Calculated properties

1. Mg4HgS5 in R3m, (11-20) surface: r²SCAN IP 6.01 eV
2. Lu6WO12 in R-3, (0001) surface: r²SCAN IP 6.11 eV
3. Li2CdI4 in Pnma, (1 0 0) surface: r2SCAN+rVV10 IP 6.51 eV
4. Ca3Ga2Ge3O12 in Ia-3d, (1 1 0) surface: r²SCAN IP 6.40 eV